| crystal | case | functional | remark | ⁶⁷Zn Fermi contact coupling constant [MHz] | smallest-magnitude principal value of the ⁶⁷Zn hyperfine tensor [MHz] | ⁶⁷Zn hyperfine principal value (intermediate in magnitude) [MHz] | principal ⁶⁷Zn hyperfine coupling constant of largest magnitude [MHz] |
|---|---|---|---|---|---|---|---|
| InGaZnO4 in a low-density amorphous state at 4.75 g/cm³ | Zn atom (neighbours O at 1.89, 2.08, 2.10 and 2.13 Å; nearest metal Zn at 3.02 Å; 4.87 Å from the defect) at an O vacancy (charge +1; the missing O was bonded to 2 In and 1 Zn; nearest metals In at 2.0 Å, In at 2.5 Å, Zn at 2.7 Å, Ga at 3.3 Å and In at 3.6 Å) | r2SCAN meta-GGA | not checked against measurements; a learned potential made the glass; the isotropic part lacks core polarization; this form is never the stable one in HSE06 | 12.2 | 11.6 | 11.8 | 13.3 |
| amorphous gallium-zinc oxide (1:5 Ga:Zn) | Zn atom (neighbours O at 1.93, 1.97 and 2.01 Å; nearest metal Zn at 2.93 Å; 1.97 Å from the defect) at an O vacancy (charge +1; the missing O was bonded to 2 Ga and 1 Zn; nearest metals Ga at 1.6 Å, Zn at 2.0 Å, Ga at 2.9 Å, Zn at 3.0 Å and Ga at 3.4 Å) | r2SCAN meta-GGA | not checked against measurements; a learned potential made the glass; the isotropic part lacks core polarization; this form is never the stable one in HSE06 | 47.5 | 41.0 | 42.5 | 59.0 |
| amorphous In-Ga-Zn oxide (In:Ga:Zn = 1:3:6) | Zn atom (neighbours O at 1.91, 1.96, 1.98 and 2.01 Å; nearest metal Zn at 2.86 Å; 3.26 Å from the defect) at interstitial H (charge 0; as H on metal; nearest metals Ga at 1.8 Å, Ga at 2.5 Å, Zn at 2.7 Å, Zn at 3.1 Å and Zn at 3.3 Å) | r2SCAN meta-GGA | a learned potential made the glass; the isotropic part lacks core polarization; this form is never the stable one in HSE06 | -7.4 | -6.1 | -7.5 | -8.7 |
| amorphous gallium-zinc oxide (1:1 Ga:Zn) | Zn atom (neighbours O at 1.86, 1.96 and 2.02 Å; nearest metal Zn at 2.99 Å; 2.1 Å from the defect) at an O vacancy (charge +1; the missing O was bonded to 1 Ga and 3 Zn; nearest metals Zn at 1.9 Å, Zn at 1.9 Å, Ga at 2.0 Å, Zn at 2.1 Å and Zn at 3.7 Å) | r2SCAN meta-GGA | not checked against measurements; a learned potential made the glass; the isotropic part lacks core polarization; this form is never the stable one in HSE06 | 40.3 | 35.1 | 37.2 | 48.6 |